{"formula": "bismuth oxysulfide (Bi₂O₂S)", "sg": "C2/c", "case": "zirconium-for-bismuth substitution (Zr_Bi), substituted fraction x = 1/16", "xc": "PBEsol", "unit-cell edge length a [Å]": 9.858, "lattice parameter b [Å]": 6.555, "c-axis lattice parameter [Å]": 6.886, "⟨dNN⟩ (dopant site, 3-fold coordination) [Å]": 2.029, "relative change in volume per atom [%]": -1.493}
{"formula": "SnGe₄Si(010)", "sg": "Cm", "case": "slab thickness 8.2 Å, H-passivated", "xc": "HSE06", "slab thickness between the outermost non-H nuclei [Å]": 6.299, "shortest distance between non-H atoms [Å]": 2.390}
{"formula": "Zn₂SnSe₄", "sg": "P4̄2m", "xc": "PBEsol", "E_form [eV per atom]": -0.50}
{"formula": "Li₃SmBi₂(101̄0)", "sg": "P3̄m1", "case": "4.1 Å slab", "xc": "PBEsol", "remark": "doubtful", "density of electronic states g(E) within roughly 0.2 eV on either side of the Fermi level [states/eV per atom]": 1.898}